Calculated properties

LDA predicts that SnPtTe₄ (No. 12) has an electronic density of states near the Fermi level (within about 0.2 eV) of 0.229 states/eV per atom.
DD-RSH-CAM gives C₇H₁₀O₅ (No. 4) (under an applied pressure of 2 GPa) a theoretical E_g^dir of 9.418 eV.
r2SCAN+D4 gives Zn3P2O8 (P-1) (-2.25% uniaxial strain along [010]) a directionally averaged hole effective mass (harmonic mean) of 1.699 mₑ, a ΔE vs. the undeformed cell of 1.316 meV atom⁻¹ and a uniaxial stress (tension positive) of -1.673 GPa.
HSE06+D3 predicts that SiH₈ (No. 119) (under an applied pressure of 0.5 GPa) has a theoretical band gap E_g of 8.46 eV.